DFT results

At the rev-vdW-DF2 level, Zr in place of one Si atom in the top plane of the Si/Ti-terminated Ti5Si3(0001) surface shows a vertical position of Zr above the clean surface's outermost atoms of 0.49 Å, a Zr off-centering distance of 0.51 Å, a minimum Zr–Ti interatomic distance of 2.73 Å, a Bader charge of the zirconium atom of -0.24 e and a maximum host-atom displacement of 0.12 Å.